NiRh3Ge4 in Pm
functional: r2SCAN
average interband ε₂ between 800 and 2500 nm: 18

Ca2RhCu3Ge4 in P-4m2
functional: r2SCAN
atomic volume: 17.4 Å3/atom

ordered Mg0.5Cd0.5PuO4 in Cmmm
functional: r²SCAN+U
atomic volume: 13.1 Å3/atom

SnFeCaF6 in P42nm
functional: r²SCAN+U
electron mass m* in the basal (ab) plane: 1.2 mₑ
effective electron mass in the c direction: 2.6 mₑ

VPbNa2Cl6 in R3
functional: r²SCAN+U+rVV10
m_e*: 1.20 mₑ

parkerite-type Bi2Rh3Se2
functional: r2SCAN
electric field gradient V_zz at Se: 8.08 ×10²¹ V/m²
asymmetry parameter η of the Se EFG tensor: 0.71

CuY2Se in Cmcm
functional: r2SCAN
formation energy from the elements: -1.14 eV atom⁻¹

TaCu2Se4 in P-42m
functional: r²SCAN+rVV10
shortest Cu–Se distance: 2.41 Å
shortest Ta–Se distance: 2.42 Å